{"formula": "Ti3Ni4Zn", "sg": "R-3m", "case": "(10-11) surface, ending in half a plane of Zn over Ni", "xc": "DFT (r2SCAN)", "γ_surf [J/m2]": 2.16}
{"formula": "F6MgSnZn", "sg": "#149", "case": "(10-10) surface, outermost layer SnF2, subsurface Mg, from the bulk band edges", "xc": "DFT (r2SCAN)", "ionisation energy [eV]": 6.49}
{"formula": "BaLaAuTe3", "sg": "Cmcm", "case": "(130) surface, ending in Au over BaTe, from the bulk band edges", "xc": "r2SCAN+rVV10", "EA [eV]": 3.04}
{"formula": "Cu2O2Sr", "sg": "#141", "case": "point defect V_O", "xc": "DD-RSH-CAM", "remark": "further charges may be stable", "charge-state transition level (-/2-) referenced to the VBM [eV]": 3.97, "charge-state transition level (-/2-) under the CBM [eV]": 0.23}